Simulation summary

formula	space group	case	experiment	functional	remark	result
Ni2MnS3	P63/mmc	-	-	r2SCAN meta-GGA	-	density ρ 4.95 g/cm^3; energy above the lowest-energy combination of other phases 28 meV atom⁻¹; atomization energy per atom 4.24 eV/atom
Cu2AgSnP7	P-1	-	-	r2SCAN meta-GGA	-	max. principal κ_L (300 K, BTE, r2SCAN) 1.99 W/m-K
SrO2	I4/mmm	-	-	HSE06 hybrid DFT	-	calculated bandgap energy 4.67 eV
Zn₈Si₁₈O₄₁(BO₃)₂	C2, #5	(310)-oriented surface	-	r2SCAN meta-GGA	may be polar	E_surf 1.50 J/m^2
CsAgSe	P6₃/mmc, #194	-	-	r2SCAN+rVV10	-	density ρ 5.61 g/cm^3; energy above the lowest-energy combination of other phases -17 meV atom⁻¹; atomization energy per atom 3.03 eV/atom
MgCdZn₂Te₄	I-42m, #121	-	-	r2SCAN+rVV10	-	enthalpy of formation -0.64 eV/atom
CuRhO₂	P6₃/mmc, #194	-	-	r2SCAN+U	-	density ρ 7.02 g/cm^3; energy above the lowest-energy combination of other phases -49 meV atom⁻¹
copper orthoborate	P6/m, #175	-	-	r2SCAN+U	the magnetic order is undecided	total magnetic moment per atom 0.09 μ_B/atom
Pt₄Zn₃Ga	Pmmm, #47	-	-	r2SCAN meta-GGA	-	electrical resistivity of a square nanowire 8 nm wide at 300 K (r2SCAN) 12.9 μΩ-cm
Cs2TiMo3O12	P1	(010) surface	-	r2SCAN meta-GGA	-	E_surf 0.12 J/m^2
lithium metaborate	I-42d, #122	-	LiBO2 (P21/c): formation enthalpy = -1032.2 kJ/mol (298.15 K)	r2SCAN meta-GGA	-	enthalpy of formation -2.56 eV/atom
DyAs	Fm-3m	-	formation enthalpy = -78.1 kcal/mol, or -1.69 eV/atom (NaCl structure)	GGA-PBEsol	-	enthalpy of formation -1.57 eV/atom
Mg6Zr2Zn	I4/mmm	spin-orbit: if heavy	-	anisotropic Eliashberg theory in r2SCAN	-	superconducting transition temperature from anisotropic Eliashberg theory in r2SCAN, including any correction for spin-orbit coupling 1.6 K
InGa₁₈AlN₂₀	Pmm2, #25	-	-	r2SCAN meta-GGA	-	total magnetic moment per atom 0.00 μ_B/atom
RbYHgTe₃	Cmcm, #63	temperature: 300	-	Boltzmann equation in PET-MAD, on a structure that the potential relaxed and DFT didn't	-	κ_C/(κ_P + κ_C) at 300 K (phonon BTE, ML potential) 15.23 %; Γ_4ph/Γ_total of heat-carrying modes (300 K, BTE, ML potential) 15.6 %; MFP below which phonons contribute 50% of κ_lat at 300 K (ML potential, BTE) 8.7 nm; phonon thermal conductivity along a at 300 K from the BTE with MLIP force constants 0.90 W/m-K; lattice thermal conductivity along the b axis at 300 K from the Boltzmann transport equation with a machine-learning potential 0.26 W/m-K; c-axis lattice thermal conductivity at 300 K from the Boltzmann transport equation with a machine-learned potential 0.68 W/m-K
Th₂GeO₆	Ccce, #68	-	-	HSE06 hybrid DFT	-	enthalpy of formation -3.24 eV/atom